formula & symmetry & case & functional & remark & result \\
\hline
SiHI$_{2}$ adsorbed on Si-terminated TaSi$_{2}$(10$\bar{1}$2) precovered with 7.9 Br per nm² & - & in-plane cell area 1.53 nm² & RPBE//rev-vdW-DF2 & the same calculation in rev-vdW-DF2 missed its lab check on clean surfaces; the surface itself rearranges; an adsorbed state may be short-lived; the layer has a lower arrangement that the search missed; may include a further rebuilding of the surface & adsorption energy penalty vs. the clean surface (positive = weaker binding) 2.21 eV \\
vacant O site in amorphous In–Ga–Zn oxide (In:Ga:Zn = 1:3:6) & - & site-averaged & DD-PBE0 + transition-state theory with r2SCAN prefactors & a learned potential made the glass; not checked against measurements; in r2SCAN it would probably ionise first at most sites; a larger cell would probably lower r2SCAN's barrier at most sites & log10(rate/s⁻¹) at T = 100 °C, vacancy migration by the lowest-barrier single hop, charge 0 -10.8; log10(rate/s⁻¹) at T = 250 °C, vacancy migration by the lowest-barrier single hop, charge 0 -3.7; log10(rate/s⁻¹) at T = 400 °C, vacancy migration by the lowest-barrier single hop, charge 0 0.3 \\
monoclinic ZrO2 & P21/c & Cl on O's site next to Hf on Zr's site, charge 0, spin 1/2, on the O site with 3 Zr at a mean 2.09 Å, about C1 symmetry, nucleus: Zr with 7 O at 2.06 to 2.29 Å, 5.58 Å from the atom with the most spin & r2SCAN on HSE06 geometries & hardly checked against measurements for such a metal; much of the isotropic part may be the PAW potential's error; the isotropic part is numerically unsure by about 3 MHz; the orbital term is left out, and may be large; the isotropic part lacks core polarization; in a test radical the isotropic part was over 25% off the all-electron value & ⁹¹Zr Fermi contact term A$_{iso}$ -5.05 MHz \\
SiH$_{4}$* dissociation into SiH$_{3}$* and H* on Si-terminated Mo$_{3}$Si(110) with 7.4 preadsorbed Br atoms per nm² & - & in-plane cell area 1.35 nm² & harmonic transition-state theory on RPBE//rev-vdW-DF2 & - & decadic logarithm of the forward rate coefficient in s⁻¹ at 200 °C -3.6; decadic logarithm of the forward rate coefficient in s⁻¹ at 300 °C -1.2; decadic logarithm of the forward rate coefficient in s⁻¹ at 400 °C 0.6; log10(reaction probability per collision from the gas) at 300 °C, site blocking by the layer ignored -15.8 \\
aqueous Si(OSiH$_{3}$)F$_{2}$-OSiH$_{3}$ + OH⁻ reaction (Si–O cleavage, SiO$_{2}$ cluster model) & - & plus 2 explicit H2O, etchant conc. 1 M, proceeding associatively & DLPNO-CCSD(T)/CBS//B3LYP-D4 plus ωB97M-V/SMD solvation & this method missed its lab check & activation free energy ΔG‡ from the isolated reactants to TS1 at 25 °C (H transfer with formation of the Si-O bond) 33.1 kJ/mol; free energy ΔG of the reaction intermediate referenced to infinitely separated reactants (adduct, 25 °C) -58.2 kJ/mol; free energy of the second transition state (Si–O bond breaking) relative to the isolated reactants at 25 °C 3.8 kJ/mol; ΔG of the product complex vs. separated reactants (25 °C) -51.7 kJ/mol \\
4H-SiC & - & magnesium–silicon defect pair (Mg$_\text{Si}$–Si$_\text{C}$), 4H polytype, charge -1, spin 1/2, on the quasi-cubic site of C and the quasi-cubic site of Si, about C3v symmetry, nucleus: C with 3 Si at 1.81 to 1.84 Å and 1 Mg at 2.03 Å, 3.17 Å from the atom with the most spin, mean of 3 alike & DD-PBE0 on HSE06 geometries & - & isotropic HFCC for ¹³C 22.9 MHz; ¹³C anisotropic hyperfine parameter b (A∥ = a + 2b) 6.22 MHz; Voronoi spin population of the atom 0.064 electrons \\
single interstitial Re atom in a-Ta$_{40}$W$_{35}$Si$_{25}$ & - & relaxed from the largest voids, site-averaged & RPBE on r2SCAN geometries & not checked against measurements; a learned potential made the glass; the glass settled further at some sites & E$_{sol}$ (ref. bulk Re) 0.78 eV \\
amorphous HfO2 with 6.7 OH per nm² & - & Si atom (bonded to 2 H and 2 N) of intact adsorbed SiH2(NMe2)2, coverage 0.84 per nm² & HSE06 ΔSCF on r2SCAN+rVV10 geometries & its lab check passed, but had no case like this; one small patch, and a learned potential made the glass & Si 2p3/2 BE (vs. E$_{vac}$ of the adsorbate-free surface, one-point calibration to experiment) 105.93 eV \\
H$_{2}$O(ads) → OH(ads) + H(ads) on chd-precovered (1.9 nm⁻²) Ru(0001) & - & 1.59 nm² cell, chd: 1,3-cyclohexadiene & harmonic transition-state theory on r2SCAN+rVV10//rev-vdW-DF2 & the same calculation in rev-vdW-DF2 missed its lab check on clean surfaces' barriers & decadic logarithm of the forward rate coefficient in s⁻¹ at 200 °C 7.8; decadic logarithm of the forward rate coefficient in s⁻¹ at 300 °C 8.7; decadic logarithm of the forward rate coefficient in s⁻¹ at 400 °C 9.3; 300 °C reverse rate constant per site at unit coverages, log10(k/s⁻¹) 2.7 \\
reaction AlH(dmap)* → AlH* + dmap* on Al/Cu-terminated θ-CuAl2(101) & - & dmap: 1-dimethylamino-2-propoxide & r2SCAN+rVV10//rev-vdW-DF2 & the same calculation in rev-vdW-DF2 missed its lab check; the surface itself rearranges; DFT didn't follow the whole path & activation energy from the adsorbed reactant 1.33 eV \\
Ti in place of Mo at the CSL interface of tetragonal MoSi$_{2}$(110) with body-centered cubic Ta(110) & - & 1.06 nm² of interface per solute atom, supercell with 3:7 surface cells, rotation angle 24.7°, in-plane strains in Ta of 1.4% and -3.1% & GGA-PBEsol & not checked against measurements; an idealized interface, with no sites tried inside the Ta & E$_{seg}$ at the most stable segregation site, relative to a substitutional site in bulk MoSi$_{2}$ (negative if bound) -0.28 eV \\
protonolysis reaction Ti(CH$_{3}$O)$_{2}$Cl$_{2}$(g) + CH$_{3}$OH(g) → Ti(CH$_{3}$O)$_{3}$Cl(g) + HCl(g) & - & - & r2SCAN-D4//ωB97X-D3(BJ) & the same calculation in ωB97M-V missed its lab check on activation energies; the saddle lies below the separated products & enthalpy of activation at 298 K (singlet pathway, from separated reactants) -3.2 kJ/mol \\
gas-phase ligand-exchange reaction InH(CH$_{3}$)$_{2}$ + SiH$_{4}$ → InH$_{2}$(CH$_{3}$) + SiH$_{3}$CH$_{3}$ & - & - & CCSD(T)//ωB97X-D3(BJ) & not checked against measurements & H(products) − H(reactants) at 298 K -14.1 kJ/mol \\
aluminum and vanadium co-doped HfO$_{2}$, monoclinic P21/c polymorph, 9.38% and 9.38% of cation sites respectively & - & stress-free, Hf$_{26}$Al$_{3}$V$_{3}$O$_{64}$ SQS supercell, one configuration & r2SCAN+rVV10 & - & effective coordination number of aluminum 5.1; mean bond length of aluminum atoms 1.893 Å; effective coordination number of hafnium 6.4; mean bond length of hafnium atoms 2.108 Å; effective coordination number of vanadium 4.5; mean bond length of vanadium atoms 1.806 Å \\
amorphous InGaZnO4 with 6.9 OH per nm² & - & band of the Ga-O stretch of OH bonded to Ga (the higher in wavenumber of 2 such; one mode per cell) at the reacting site before the step O-H* + O-AlCl2* → (O)2AlCl* + HCl (earlier: AlCl3 monomer binds at O-H and loses Cl as HCl), 1.2 nm² cell & r2SCAN+rVV10 & one small patch, and a learned potential made the glass; other bonds also changed, which the equation doesn't show & average length of the stretching bonds 1.793 Å; bond-parallel Cartesian force constant k$_{∥}$ between the two bonded atoms 19.6 eV/Å² \\
OH-terminated α-Al$_{2}$O$_{3}$(0001) with 15.3 bridging OH nm⁻² & - & band of the rock of CH3 bonded to Si (mixed with the bend of OH bonded to two Al; the 2nd highest in wavenumber of 3 such; 2 modes per cell) at the reacting site after the step O-H* + O-SiMe2(NMe2)* → (O)2SiMe2* + HNMe2 (earlier: SiMe2(NMe2)2 binds at O-H and loses NMe2 as HNMe2), in-plane cell area of 1.4 nm² & r2SCAN+rVV10 & not checked against measurements; the product may have lower forms & infrared band strength per cell for out-of-plane polarisation 8.5 km/mol \\
single Al adatom at an A step (with a square microfacet) of Ti(0001) & - & - & GGA-PBEsol & - & adatom energy at the step bottom relative to the terrace -0.576 eV \\
zircon-type HfSiO$_{4}$ & - & manganese replacing hafnium (Mn$_\text{Hf}$), charge +2, spin 5/2, about Cs symmetry, nucleus: Mn with 6 O at 1.85 to 2.07 Å, part of the defect and with the most spin & DD-PBE0 on HSE06 geometries & transition-metal guests' couplings missed their lab check; the orbital term is left out, and may be large & isotropic ⁵⁵Mn HFC a$_{iso}$ -86.0 MHz; ⁵⁵Mn anisotropic hyperfine coupling b (A∥ = a + 2b) 1.74 MHz \\
Ga-Zn-O in the amorphous phase (Ga:Zn at. ratio 1:5) & - & Zn atom (bonded to 5 O; to 4 O without the defect; 3.83 Å from the defect) at an O vacancy (charge +2; the missing O was bonded to 4 Zn; nearest metals Zn at 1.6 Å, Zn at 1.9 Å, Zn at 2.2 Å, Zn at 2.5 Å and Zn at 3.1 Å) & LAK on r2SCAN geometries & such values missed their lab check; a learned potential made the glass; includes a lasting rearrangement of the glass; the sign means little, as η is near 1 & ⁶⁷Zn quadrupole coupling C_Q (eQV_zz/h) -16.7 MHz \\
Si$_{2}$CN$_{4}$ & Aea2 & tantalum replacing silicon (Ta$_\text{Si}$) & DD-RSH-CAM & this method missed its lab check on levels & 0–0 transition energy for hole capture starting from charge state 0 4.04 eV; d$_{FC}$ (hole capture, initial charge state 0) 0.98 eV; average phonon energy for hole capture in charge state 0 111 meV; classical hole capture barrier (q = 0) 2.38 eV; emission maximum assuming radiative hole capture by a center of charge 0 3.06 eV; full width at half maximum of the emission band at room temperature for hole capture at charge 0 0.79 eV \\
In-Zn-O in the amorphous phase (In:Zn at. ratio 2:1) & - & O atom (bonded to 2 In and 2 Zn; 2.95 Å from the defect) at an O vacancy holding two H (charge +2; as one H on metal and a hydroxyl; the missing O was bonded to 4 In; nearest metals In at 1.9 Å, In at 2.4 Å, In at 2.5 Å, In at 2.9 Å and Zn at 3.5 Å) & LAK on r2SCAN geometries & such values missed their lab check; a learned potential made the glass; the sign means little, as η is near 1 & ¹⁷O quadrupole coupling C_Q (eQV_zz/h) 1.43 MHz \\
amorphous In-Zn oxide (In:Zn = 1:1) & - & Zn atom (neighbours O at 2.01, 2.01 and 2.04 Å; H at 1.68 Å; nearest metal Zn at 2.79 Å; 1.68 Å from the defect) at an O vacancy holding one H (charge +1; as H on metal; the missing O was bonded to 2 In and 2 Zn; nearest metals Zn at 1.9 Å, In at 2.1 Å, Zn at 2.6 Å, In at 3.0 Å and In at 3.6 Å) & LAK ΔSCF on r2SCAN geometries & not checked against measurements; a learned potential made the glass; without the cell's charged background, about 0.2 eV higher per unit of positive charge & Zn 2p core-level binding energy shift relative to the Zn average in the defect-free film 0.19 eV \\
CH$_{3}$N* → CH$_{3}$* + N* on the Ni/Si-terminated NiSi(010) surface (lattice parameters b < a < c) & - & - & harmonic transition-state theory on rev-vdW-DF2 & this method missed its lab check on barriers & decadic logarithm of the forward rate coefficient in s⁻¹ at 200 °C -4.3; decadic logarithm of the forward rate coefficient in s⁻¹ at 300 °C -1.2; decadic logarithm of the forward rate coefficient in s⁻¹ at 400 °C 0.9; 300 °C reverse rate constant per site at unit coverages, log10(k/s⁻¹) -5.5 \\
amorphous 2:3:1 indium-gallium-zinc oxide & - & Zn atom (bonded to 4 O at 1.95 to 2.04 Å), quenched sample no. 8, free of defects & r²SCAN & such values missed their lab check; a learned potential made the glass & ⁶⁷Zn quadrupole coupling C_Q (eQV_zz/h) -19.8 MHz; EFG tensor asymmetry 0.86 \\